Simulation summary

P substituting for Ni at the coincidence interface of Si-terminated NiSi$_{2}$(111) with N-terminated TiN(111), most stable site, solute coverage 1 atom per 0.88 nm², 7:12 coincidence cell, 10.9° rotation, TiN strained -2.8% and -2.8%; r2SCAN meta-GGA (remark: an idealized interface, with no sites tried inside the TiN); shortest P-Si distance from the solute: 2.28 Å; shortest P-N distance from the solute: 2.96 Å; Bader charge of the P solute: -1.55 e; Voronoi volume of the P solute: 15.8 Å³